According to optPBE-vdW, orthorhombic GaAgSO (I212121, no. 24) (remark: doubtful: it includes the strain energy of another functional's geometry) has an AgGaS2–AgGaO2 mixing energy (I-42d endmembers as reference) of 16.02 meV/atom.